We ran r2SCAN+rVV10 on an aluminum (100) [Fm3̄m]/barium sulfide (100) [Fm3̄m] junction (remark: this method failed a lab check: work of separation) and found that its work of separation is 0.564 J/m².